Calculations on one CH4 molecule in porous organosilicate glass (SiCOH) with a CH3:Si ratio of 2:3 (Si27C18O45H54 model) with transition-state theory on PBE0-D3(BJ) on r2SCAN+rVV10 geometries (remark: not checked against measurements; the glass is a bond-switching model; uncertain by an order of magnitude or more; a real film may be far more permeable; in some cells a lower path may be missing, or the top is approximate, as no saddle converged, or one of the path's saddles is unconfirmed, so the barrier may be too low, or the gas only turns or shifts at the saddle, or what the saddle joins is unconfirmed) yield a log10 of the permeability in mol/(m s Pa) (dilute gas, 25 °C, median over 5 cells) of -11.6, a log10 of the permeability in mol/(m s Pa) (dilute gas, 200 °C, median over 5 cells) of -12.0 and a log10 of the permeability in mol/(m s Pa) (dilute gas, 400 °C, median over 5 cells) of -12.2.